Formula & Space group & Case & Method & Remark & Result \\
\hline
loss of one Cl atom from adsorbed IrCl(CO)3 to the Ir(111) surface, leaving Ir(CO)3* and Cl*, at a CH3 precoverage of 5.8 per nm² & - & simulation cell of 1.03 nm² in the surface plane & RPBE//rev-vdW-DF2 & no saddle, as the path falls straight to the products & apparent barrier along the proposed path, referenced to the gas-phase reactant 0.45 eV \\
RhAl & Pm-3m & V on Rh's site & r2SCAN & - & Bader charge on V 0.32 e; V magnetic moment 2.21 μB; Ω_rel 2.8 Å³; shortest V-Al interatomic distance 2.61 Å; shortest V-Rh interatomic distance 2.97 Å \\
reaction Si2H6* → SiH3SiH2* + H* on Si-terminated PtSi(011) (axes b < a < c) precovered with 3.8 CH2CHCH2 per nm² & - & simulation cell of 1.58 nm² in the surface plane & harmonic transition-state theory on r2SCAN+rVV10//rev-vdW-DF2 & the same calculation in rev-vdW-DF2 missed its lab check on clean surfaces' barriers; the saddle has no imaginary mode on a rigid slab; the barrier may be too low, as DFT didn't follow the whole path & log10 of the forward rate coefficient in s⁻¹ at 200 °C 5.1; log10 of the forward rate coefficient in s⁻¹ at 300 °C 6.1; log10 of the forward rate coefficient in s⁻¹ at 400 °C 6.8; log10 of the reverse rate coefficient in s⁻¹ per surface site at 300 °C, for unit coverages of the reacting species 1.8; log10 of the reactive sticking coefficient at 300 °C, neglecting site blocking by the layer -6.1 \\
monoclinic zirconia & - & H_i–C_O center, charge +3, on the O site with 3 Zr at 2.05 to 2.16 Å, atom: C with 1 H at 1.09 Å, 2 O at 1.44 to 1.46 Å and 3 Zr at 2.24 to 2.77 Å, part of the defect & PBEsol ΔSCF on r2SCAN geometries & such values missed their lab check; less sure, as charge may have moved towards the hole & C 1s XPS chemical shift vs. interstitial C (q = +4) -4.78 eV \\
cubic boron nitride & - & Co_B center, neutral defect with 2 unpaired electrons & HSE06 (partly with r2SCAN force constants) + T-matrix and Boltzmann transport & the same calculation in r2SCAN missed its lab check; leaves out scattering by the defect's spin or reorientation; rough, as it's largely extrapolated to long waves; rough, as its electronic state depends on the k-points; the force constants are rough & κph (T = 300 K, n_def = 1 × 10²¹ cm⁻³) 77.1 W/mK \\
rutile TiO2 & P42/mnm & Pt on Ti's site, charge +2, spin 1, about C1 symmetry, nucleus: Pt with 6 O at 1.91 to 1.97 Å, part of the defect, 1.91 Å from the atom with the most spin & HSE06 & transition-metal guests' couplings missed their lab check; the orbital term is left out, and may be large & axial hyperfine parameter b for platinum-195 (defined by A∥ = a + 2b) 60.1 MHz \\
gaseous Mo(CH3S)Cl3 & - & - & ωB97M-V//ωB97X-D3(BJ) & the singlet is spin-contaminated, so the true gap may be twice this & ES − ET 25.0 kJ mol⁻¹ \\
single He atom on a freestanding 1H-WSe2 monolayer with one Se vacancy in the top surface & - & - & RPBE-D3(0) on r2SCAN+rVV10 geometries & r2SCAN+rVV10 missed its lab check on the few such cases measured & E_ads,phys (upper side, < 0 if bound) -0.044 eV \\